amorphous SiO2 with 1.4 free OH per nm², ligand transfer O* + WOF4 → O-WOF3* + F*, which hands F to a top Si atom (originally bonded to 4 O), 1.45 nm² cell
functional: rev-vdW-DF2//r²SCAN+rVV10
remark: not checked against measurements; one patch of a glass that a learned potential made; the site is in a strained three-membered ring; the surface is metastable, as it has a lower form
adsorption energy before reaction (negative if bound): -0.79 eV
reaction energy (from the separated reactants to the product): -1.75 eV
reaction energy (from the separated reactants to the product, at the best site found): -1.87 eV

fluorinated alpha-Al2O3(0001), 15.3 F/nm², ligand transfer F* + Si(CH3)3(OCH3) → OCH3* + SiF(CH3)3, which hands OCH3 to a top Al atom (originally bonded to 3 O and 3 F), 1.37 nm² supercell
functional: rev-vdW-DF2//r²SCAN+rVV10
remark: not checked against measurements
adsorption energy before reaction (negative if bound): -0.35 eV
reaction energy (from the separated reactants to the separated products, in the surface's lowest form found): -0.38 eV